1. Mn5Nb4Sc (P4/mmm, #123): r2SCAN meta-GGA resistivity × MFP, worst axis 41.9 ×10⁻¹⁶ Ω m², spin polarization of the current 9 %